Simulation summary

vdW-DF-cx predicts that a two-dimensional (2D) nanosheet of ScHO2 (Cmc2_1) (1 layer) (remark: doubtful) has a me* of 0.92 m_0.

PBE+D3(BJ) gives a sheet of CdI2 (R3m) (2 layers) a me* of 0.46 m_0.

DFT (PBEsol) gives SiGe5N8 (R-3m) a me* of 0.41 m_0.

DFT (PBE) gives AlIn5WO12 (P1) a me* of 0.27 m_0.

DFT (PBE) predicts that Mg3SbAs (C2/m) (remark: doubtful) has a me* of 0.25 m_0.

DFT (PBEsol) gives ordered TlIn0.25Ga0.75Se2 (P-42m) a me* of 0.36 m_0.

AM05 gives ScInGaAl2N5 (Cm) a me* of 0.31 m_0.

DFT (PBE) predicts that AgCu3O2 (R-3m) has a me* of 1.32 m_0.

PBE+D3 predicts that Mg2Cd3HgTe6 (C2) has a me* of 0.09 m_0.

LDA (VWN) gives a two-dimensional (2D) nanosheet of 2H-WS2 (1 layer) a me* of 0.31 m_0.

DFT (PBE) gives a two-dimensional (2D) nanosheet of TaVMoO8 a me* of 1.19 m_0.

PBE+D3(BJ) gives a sheet of InGaO2 (R3m) (1 layer) a me* of 0.33 m_0.